- Rh₃Se₈ (rhodium selenide) in R-3: r2SCAN, from the optical spectrum plasma energy of the free electrons 2.36 eV
- MgCuIn intermetallic in P-62m: r2SCAN, from the optical spectrum plasma energy of the free electrons 6.26 eV
- PdSe2 in Pa-3: r2SCAN+rVV10, from the optical spectrum plasma energy of the free electrons 3.53 eV
- LiMg₂Au intermetallic in Fm-3m: r2SCAN, from the optical spectrum plasma energy of the free electrons 7.50 eV
- LiCuAl₂ intermetallic in P-3m1: r2SCAN, from the optical spectrum plasma energy of the free electrons 6.73 eV
- PdGe₂ (palladium germanide) in Pnnm, wavelength: 633, thickness: 10: PBEsol, from the optical spectrum plasma energy of the free electrons 5.32 eV
- Ti₆C₃O₄ in C2/m, wavelength: 633, thickness: 10: r2SCAN+rVV10, from the optical spectrum plasma energy of the free electrons 4.45 eV
- Pd₅AgSe (palladium silver selenide) in P4/mmm: r2SCAN, from the optical spectrum plasma energy of the free electrons 4.60 eV
- LiAl₂ intermetallic in Fd-3m: r2SCAN, from the optical spectrum plasma energy of the free electrons 6.16 eV
- YCo₂Si₂ (yttrium cobalt silicide) in I4/mmm: r2SCAN, from the optical spectrum plasma energy of the free electrons 4.08 eV
- Ba₂HfNbO₆ (barium hafnium niobium oxide) in P4/mmm: r2SCAN+rVV10, from the optical spectrum plasma energy of the free electrons 2.54 eV
- SrCd₂In₂ intermetallic in I4/mmm, wavelength: 300, thickness: 10: PBEsol, from the optical spectrum plasma energy of the free electrons 5.96 eV
- SrRh₂P₂ (strontium rhodium phosphide) in I4/mmm: r2SCAN, from the optical spectrum plasma energy of the free electrons 4.30 eV
- RbPt₂ intermetallic in Fd-3m: r2SCAN, from the optical spectrum plasma energy of the free electrons 4.80 eV
- Pd₆Pt₉P₂ (palladium platinum phosphide) in R-3: r2SCAN, from the optical spectrum plasma energy of the free electrons 2.56 eV
- Pt₂NiGe (platinum nickel germanide) in I4/mcm: r2SCAN, from the optical spectrum plasma energy of the free electrons 1.75 eV